First-principles data

Calculations on one S-for-Si substitution 2.7 Å deep in IrSi(011) with Si termination (lattice constants ordered b < a < c) with BEEF-vdW on rescaled rev-vdW-DF2 geometries (remark: the same calculation in rev-vdW-DF2 missed its lab check on pure metals; reference state: a whole plane shifted sideways, so it may depend on the slab's size) yield a segregation energy ΔE_seg referenced to a like site 4.5 Å beneath the surface (negative values favour this site) of 0.46 eV.

With RPBE on r2SCAN geometries, we obtain for rhodium on the iridium sublattice at the γ_us configuration for (111) slip by 1/6[112̄] in cubic Ir (#225) (remark: not checked against measurements) an E_seg at the site nearest the fault plane, negative for binding of -0.052 eV.

Calculations on Al substituting for C at the (110) antiphase boundary in cubic SiC (#216) (after a lateral shift from the ideal structure, charge state -1) with HSE06 on r2SCAN geometries (remark: not checked against measurements; the reference site may not be converged) yield an E_seg at the site nearest the fault plane, negative for binding of -3.813 eV.

With PBEsol on rescaled r2SCAN geometries (VASP), we obtain for As-site Sn at the (111) ISF in cubic InAs (#216) (q = -1) (remark: not checked against measurements; uncertain by about 0.005 eV from the potential step across the fault) a dopant segregation energy at the site closest to the fault plane, taken from the side of the polar fault with the lower dopant energy, negative values meaning segregation is favored of 0.019 eV and a minimum segregation energy over sites near the planar fault, for the side of the polar fault on which the defect has the lower energy, negative if bound to the fault of 0.008 eV.

Calculations on nickel on the copper sublattice at the γ_us configuration for (111) slip by 1/6[112̄] in cubic Cu (#225) with r²SCAN (remark: not checked against measurements) yield an E_seg at the site nearest the fault plane, negative for binding of 0.030 eV, a minimum segregation energy among sites near the fault, negative if attractive of -0.004 eV and a Δγ per 1% of sites (dilute random solution estimate) of 1.2 mJ/m².

With RPBE on rescaled rev-vdW-DF2 geometries, we obtain for H in place of one Si atom 0.6 Å below the Co/Si-terminated CoSi(100) surface (H sits at the side of the vacancy, whose formation is included) (remark: the same calculation in rev-vdW-DF2 missed its lab check on pure metals) a segregation energy ΔE_seg referenced to a like site 4.4 Å beneath the surface (negative values favour this site) of -0.15 eV.

Calculations on substitutional Ge on the Ti site at a stacking fault on the (001) plane in orthorhombic TiSi₂ (#70) (R = 1/4[110], b < a < c setting) with r²SCAN (remark: not checked against measurements) yield an E_seg at the site nearest the fault plane, negative for binding of -0.295 eV and a minimum segregation energy among sites near the fault, negative if attractive of -0.296 eV.

With r²SCAN, we obtain for the W vacancy at the energy maximum along the 1/2[111̄] slip on (112) in cubic W (#229) (remark: not checked against measurements; may be too low, as whole planes slid) an E_seg at the site nearest the fault plane, negative for binding of -2.039 eV.

Calculations on H interstitial at the (111) intrinsic stacking fault in cubic GaP (#216) (q = +1) with PBEsol on rescaled r2SCAN geometries (VASP) (remark: not checked against measurements; uncertain by about 0.005 eV from the potential step across the fault) yield a minimum segregation energy over sites in the planar fault, for the side of the polar fault on which the defect has the lower energy, negative if bound to the fault of -0.056 eV.

Calculations on Be_In at the (101̄0) IDB* inversion domain boundary in hexagonal InN (#186) (q = -1) with r²SCAN (remark: not checked against measurements) yield an E_seg at the site nearest the fault plane, negative for binding of -0.126 eV.

With r²SCAN, we obtain for substitutional Te solute on the O site at the (0001) deformation fault (I2) in hexagonal ZnO (#186) (q = 0) (remark: not checked against measurements) an E_seg at the site nearest the fault plane, negative for binding of -0.168 eV and a Δγ per 1% of sites (dilute random solution estimate) of -1.3 mJ/m².

Calculations on Ge substituting for As at the (110) antiphase boundary in cubic GaAs (#216) (after a lateral shift from the ideal structure, charge state -1) with HSE06 on r2SCAN geometries (VASP) (remark: not checked against measurements) yield an E_seg at the site nearest the fault plane, negative for binding of -0.364 eV.

With r²SCAN, we obtain for Ga_Sc at the (111) SISF in cubic Al₃Sc (#221) (displacement vector 1/3[1̄1̄2]) (remark: not checked against measurements) an E_seg at the site nearest the fault plane, negative for binding of -0.424 eV and a Δγ per 1% of sites (dilute random solution estimate) of -7.7 mJ/m².

Calculations on Ga substituting for Nb at the (112) coherent twin boundary in cubic Nb (#229) (translated along the interface relative to the ideal geometry) with RPBE on r2SCAN geometries (remark: not checked against measurements; the reference site may not be converged) yield an E_seg at the site nearest the fault plane, negative for binding of -0.100 eV.

Calculations on Ge-site Ti at the (111) ISF in cubic Ge (#227) (q = 0) with PBEsol on rescaled r2SCAN geometries (VASP) (remark: not checked against measurements) yield an E_seg at the site nearest the fault plane, negative for binding of -0.201 eV.

With RPBE on r2SCAN geometries, we obtain for Mo substituting for Ir at the (110) antiphase boundary in cubic IrAl (#221) (displacement vector 1/2[11̄1], after lateral displacement from the ideal structure) (remark: not checked against measurements; the reference site may not be converged; the guest's magnetic state differs between sites) an E_seg at the site nearest the fault plane, negative for binding of 0.500 eV.